- MgCdZn (space group Imma): PBEsol DOS within ~0.2 eV of EF 0.272 states/eV per atom, intraband plasma frequency ωp (isotropic average) 6.444 eV, directionally averaged resistivity–mean free path product 13.72 10⁻¹⁶ Ω m²
- Cs3AuIBr (space group Imm2): HSE06 max. Γ phonon freq. (computed cell) 74.20 1/cm, alloy formation enthalpy from the Immm parent compounds Cs3AuI2 and Cs3AuBr2 3.358 meV per atom
- GaSb2BP4 (space group Pm): rev-vdW-DF2 hole conductivity effective mass (directional harmonic mean) 0.432 m₀
- Na5F4Br (space group I4/m): HSE06 formation energy -2.49 eV per atom
- TaRu5Al4 (space group P4/mmm): PBEsol volume 13.7 Å^3/atom
- NbRuGe (space group P-6m2): SG4 computed band gap 0.00 eV
- TaMo3Se7Te (space group P3m1): HSE06+D3(BJ) (remark: without LO-TO splitting) ω_max(Γ) 368 1/cm
- Na2LaScSeS3 (space group Pm), +1% isotropic strain within the (010) plane: HSE06 computed direct gap Eg,dir 2.871 eV, energy relative to the unstrained structure 1.338 meV per atom, mean biaxial stress (tension positive) 0.892 GPa
- GaN: PBEsol (remark: doubtful: two programs disagree under PBEsol) κL,c(300 K) 227.1 W/(m K); vs experiment: thermal conductivity 2 W/(cm K) (single crystal, 1e+18 carriers per cm³, along c, 298 K, n-type, laser flash)
- ScNb2Mo (space group Immm): AM05 DOS within ~0.2 eV of EF 1.304 states/eV per atom, ⟨vF⟩ 3.454 10⁵ m/s
- IrAlF6 (space group R-3): HSE06 (remark: without LO-TO splitting) ω_max(Γ) 686 1/cm
- YTi2N3 (space group I4/mmm): rev-vdW-DF2 volume 11.2 Å^3/atom
- RuPt3 (space group Pmmm): rMS-RPBEl (remark: doubtful: it includes the strain energy of another functional's geometry) formation energy 0.00 eV per atom
- LaRhAsF (space group P4/nmm): HSE06 formation energy -2.25 eV per atom
- BaIn2P2 (space group P63/mmc): PBEsol formation energy -0.61 eV per atom
- Cu2VS4 (space group P-42m): r²SCAN+D3(BJ) unit cell dimension a 5.357 angstrom, c lattice constant 4.937 angstrom, density 3.589 g/cm3, average nearest-neighbor distance ⟨dNN⟩ 2.194 angstrom, average distance from S to its 3 nearest neighbors 2.229 angstrom
- CaZnGa2Al (space group I-4m2), (001) biaxial strain, ε∥ = +3%, ε⊥ = 0: HISS DOS within ~0.2 eV of EF 0.184 states/eV per atom, energy relative to the unstrained structure 16.35 meV per atom, mean biaxial stress (tension positive) 4.184 GPa
- LaZrCo2Si2 (space group P-3m1): vdW-DF2 computed band gap 0.00 eV
- RbCdBiF6 (space group P312): r2SCAN (remark: without LO-TO splitting) ω_max(Γ) 424 1/cm
- AuGaSeTe (space group Cc): HISS volume 26.8 Å^3/atom
- Nb2Pd3 (space group Immm), under uniaxial strain of -3% in the [010] direction: HSEsol+SOC computed band gap 0.00 eV
- WNb (space group P42/mmc): SCAN+rVV10 volume 16.8 Å^3/atom
- Mg2HfZrN4 (space group P2/m), (010) biaxial strain, ε∥ = +3.6%, ε⊥ = 0: DSH computed band gap 2.25 eV
- NaLi3O2 (space group P-4m2): HSE06 computed band gap 5.54 eV